Simulation summary

Compound; Symmetry; System; Functional; Remark; min. Na-Cl distance at max. stress (neighbors defined at zero strain) [Å]; Length of the longest original Na–Cl bond at the stress maximum [Å]
sodium chloride (NaCl); Fm-3m; stretched along [100], otherwise unconstrained; DFT-r2SCAN; past the first instability in r2SCAN; 2.75; 3.25